Q: What does EAM (force field) give for Co₂AgCu₃ (No. 156)?
A: The bulk modulus is 125 GPa.

Task: estimate the PBEsol result for SrMg₃SnN₄ (No. 8).
Answer: bulk modulus 102 GPa

Q: What does PBEsol give for Cs₂RhF₄Cl₂ (No. 139)?
A: The bulk modulus is 11 GPa.

Task: estimate the r2SCAN result for LaAl (No. 63).
Answer: bulk modulus 54 GPa

Task: estimate the PBEsol result for PbSn₄Se₅ (No. 12).
Answer: bulk modulus 55 GPa

Q: What does r2SCAN give for Ti₂WP₂ (No. 127)?
A: The bulk modulus is 188 GPa.

Q: What does PET-OMat-S (machine-learned potential) give for VNi₆Si (No. 123)?
A: The bulk modulus is 212 GPa.

Q: What does PBEsol give for YbHBr (No. 129)?
A: The bulk modulus is 23 GPa.